DFT results

Al1 Ga4 In1 N6 [Cmmm], -1.6% strain applied along the [001] axis
functional: HSE06
lowest optical phonon at the zone centre (negative if imaginary): 82.41 cm⁻¹

Mo6 Nb1 W1 [P4/mmm]
functional: PET-OMat-S (machine-learned potential)
lowest optical phonon at the zone centre (negative if imaginary): 130.4 cm⁻¹

Bi2 C1 N2 O2 [P3̄m1]
functional: r²SCAN
lowest optical phonon at the zone centre (negative if imaginary): 62.14 cm⁻¹

Ti5Rh4Pt [P4/mmm]
functional: PBEsol
lowest optical phonon at the zone centre (negative if imaginary): 43.53 cm⁻¹

MgIrLi2 [P4/mmm]
functional: PET-MAD-S 1.6 (machine-learned potential)
lowest optical phonon at the zone centre (negative if imaginary): 168.9 cm⁻¹

tetragonal PtS, +0.75% biaxial strain parallel to (001)
functional: WC
lowest optical phonon at the zone centre (negative if imaginary): 105.2 cm⁻¹

Ag1 Br5 Mg2 [Cmcm]
functional: PET-MAD-S 1.6 (machine-learned potential)
lowest optical phonon at the zone centre (negative if imaginary): -36.91 cm⁻¹

Cl1 F3 K2 Pd1 [Amm2]
functional: WC
lowest optical phonon at the zone centre (negative if imaginary): 75.16 cm⁻¹

Hf2 Ni1 Rh1 [P4/mmm]
functional: PBEsol
lowest optical phonon at the zone centre (negative if imaginary): 79.95 cm⁻¹

scheelite-type CaMoO₄, -2% biaxial strain parallel to (001)
functional: PBEsol
lowest optical phonon at the zone centre (negative if imaginary): 94.47 cm⁻¹
mean electronic relative permittivity: 4.144
long-wavelength refractive index (mean over directions): 2.036
birefringence (extraordinary less ordinary index): 0.024
experiment: unstrained CaMoO4 (powellite, I41/a): refractive index 1.97 (at 589 nm, single listed index), size of the birefringence 0.011 (at 589 nm)

Co1 Hf3 S1 Se1 Ti3 [P6̄]
functional: HSE06
lowest optical phonon at the zone centre (negative if imaginary): 105.2 cm⁻¹

Au1 Y8 [P6̄2m]
functional: SevenNet-l3i5 (machine-learned potential)
lowest optical phonon at the zone centre (negative if imaginary): 46.35 cm⁻¹

Fe1 Si2 Ti2 [P4/mbm]
functional: SevenNet-0 (machine-learned potential)
lowest optical phonon at the zone centre (negative if imaginary): 109.4 cm⁻¹

Ti2Co3Zn [P-3m1]
functional: SevenNet-0 (machine-learned potential)
lowest optical phonon at the zone centre (negative if imaginary): 70.42 cm⁻¹

Cu1 Zn7 [Fmmm]
functional: HSE12
lowest optical phonon at the zone centre (negative if imaginary): 82.55 cm⁻¹

Al1 B4 P3 Sb2 [Imm2]
functional: PET-MAD-S 1.6 (machine-learned potential)
lowest optical phonon at the zone centre (negative if imaginary): 87.76 cm⁻¹

Ba2SnWS6 [Pmn21]
functional: SevenNet-l3i5 (machine-learned potential)
remark: doubtful: it relaxed to a cell whose proportions differ from the given one's by over 8%
lowest optical phonon at the zone centre (negative if imaginary): 24.09 cm⁻¹

PbBiAsS5 [P-1]
functional: PBEsol
lowest optical phonon at the zone centre (negative if imaginary): 27.81 cm⁻¹
mean electronic relative permittivity: 10.79
long-wavelength refractive index (mean over directions): 3.285

Al1 Ga1 Ni6 Si4 [P6/mmm]
functional: HSE06
lowest optical phonon at the zone centre (negative if imaginary): 93.53 cm⁻¹

Hf1 Se6 Si1 Zr1 [P3m1]
functional: PET-OMat-S (machine-learned potential)
lowest optical phonon at the zone centre (negative if imaginary): -108.4 cm⁻¹

C₁₈H₁₅IF₃NO [P1]
functional: SevenNet-l3i5+D3(BJ) (machine-learned potential)
lowest optical phonon at the zone centre (negative if imaginary): 32.97 cm⁻¹

Al5 Ge1 Ni6 [Cmmm]
functional: PET-OMat-S (machine-learned potential)
lowest optical phonon at the zone centre (negative if imaginary): 86.02 cm⁻¹

As1 Co1 Cu1 [F4̄3m]
functional: PBEsol
lowest optical phonon at the zone centre (negative if imaginary): 191.4 cm⁻¹

Cu1 Pd2 Pt1 [P4/mmm]
functional: HSE06
lowest optical phonon at the zone centre (negative if imaginary): 132.0 cm⁻¹

Al3 Ga1 Hf2 [R3̄m]
functional: PET-MAD-S 1.6 (machine-learned potential)
lowest optical phonon at the zone centre (negative if imaginary): 117.4 cm⁻¹

Ru1 S3 Yb1 [Pnma]
functional: PBEsol
lowest optical phonon at the zone centre (negative if imaginary): 18.20 cm⁻¹

Al3 Co8 Fe4 Si1 [Pm3̄m]
functional: PET-OMat-S (machine-learned potential)
lowest optical phonon at the zone centre (negative if imaginary): 149.6 cm⁻¹

Co1 Cu1 Y2 [P4/mmm]
functional: PBEsol
remark: not the ground state
lowest optical phonon at the zone centre (negative if imaginary): 90.09 cm⁻¹

Co1 Ga1 O3 [P6₃/mmc]
functional: MACE-MPA-0 (machine-learned potential)
lowest optical phonon at the zone centre (negative if imaginary): 77.65 cm⁻¹

WPd2Pt [I4/mmm]
functional: EAM (force field)
lowest optical phonon at the zone centre (negative if imaginary): 98.54 cm⁻¹

CeCu2Si2 [I4/mmm], at 12 GPa
functional: PBEsol
lowest optical phonon at the zone centre (negative if imaginary): 99.52 cm⁻¹

C1 Co2 P2 Sr2 [C2/m]
functional: PET-OMat-S (machine-learned potential)
lowest optical phonon at the zone centre (negative if imaginary): 107.3 cm⁻¹